OsFeTe4 [P2/m] | HSE06 hybrid DFT | calculated band gap Eg: 0.95 eV
Bi3YLa2 [Immm] | r2SCAN+rVV10 | 6p-projected electron count per Bi site in the occupied bands: 3.8 | barycentre of the filled part of the Bi 6p band referenced to the Fermi energy: -1.88 eV
RbLiZnH4 [P21/m] | r2SCAN meta-GGA | average atomic basin volume of rubidium from Bader analysis: 27.9 Å^3 | average atomic basin volume of lithium from Bader analysis: 3.9 Å^3 | average atomic basin volume of zinc from Bader analysis: 16.5 Å^3 | average atomic basin volume of hydrogen from Bader analysis: 12.8 Å^3
FrAsO2 [Pbcm] | r2SCAN meta-GGA | 4s-projected electron count per As site in the occupied bands: 1.3 | barycentre of the filled part of the As 4s band referenced to the valence band edge Ev: -6.87 eV | 4p-projected electron count per As site in the occupied bands: 1.8 | barycentre of the filled part of the As 4p band referenced to the valence band edge Ev: -3.32 eV | 2p-projected electron count per O site in the occupied bands: 5.0 | barycentre of the filled part of the O 2p band referenced to the valence band edge Ev: -2.39 eV
BiFeO4 [Cmmm] | r2SCAN+U | electric field gradient Vzz at Bi: 22.8 ×10²¹ V/m² | Bi quadrupolar asymmetry parameter ηQ: 0.81 | abs(CQ) for Bi: 232 MHz | frequency of the uppermost Bi NQR line: 36.6 MHz | electric field gradient Vzz at Fe: 3.26 ×10²¹ V/m² | Fe quadrupolar asymmetry parameter ηQ: 0.84
Sn2AlPd9 [P4/mmm] | r2SCAN meta-GGA | resistivity–mean free path product along the worst axis: 16.4 ×10⁻¹⁶ Ω m²
Pu3Ba2O8 [C2/m] | r2SCAN shifted to the HSE06 gap | calculated E_onset − Eg: 0.04 eV | photon energy at which the direct absorption coefficient reaches 10 μm⁻¹: 2.99 eV | direct absorption coefficient at 589 nm: 0.00 per μm | ideal solar cell efficiency for a 0.5 μm thick absorber with direct absorption only: 9.2 %
Ac2H4Te [R-3m] | r2SCAN + SOC | spin-orbit-induced spin splitting in the valence band: 0.00 meV | k-linear spin-splitting coefficient of the valence band: 0.00 eV Å | conduction band spin-splitting energy: 0.00 meV | conduction-band spin-splitting coefficient α: 0.00 eV Å